DFT results

DD-r2SCAN run on low quartz (SiO2), N dopant on an O site next to an Al dopant on a Si site, in its lowest form at each charge (remark: the supercell may bias an open shell's anisotropy; not checked against measurements) finished: lowest eigenvalue of the elastic dipole tensor in charge state 0 (positive for lattice expansion) = 0.4 eV, intermediate eigenvalue of the elastic dipole tensor in charge state 0 (positive for lattice expansion) = 2.9 eV, P_1 in the 0 charge state (elastic dipole principal values ordered P_1 ≥ P_2 ≥ P_3, positive for dilatation of the crystal) = 6.6 eV